formula  space group  system  theory  remark  lattice part of the thermal conductivity at room temperature with 1 × 10²¹ defects per cm³ [W/mK]
4H-SiC  P63mc  In on C's site, 4H polytype, hexagonal (h) C site, charge +1, 2 unpaired electrons, no free-carrier scattering, averaged over directions  PBEsol (partly with r²SCAN force constants) + T-matrix and Boltzmann transport  the same calculation in r2SCAN missed its lab check on dopants that give free carriers; the defect's scattering is probably a little low; leaves out scattering by the defect's spin or reorientation; rough, as it's largely extrapolated to long waves; from a small supercell, whose images affect the defect strongly; sensitive to a small gap between the defect's levels  34.3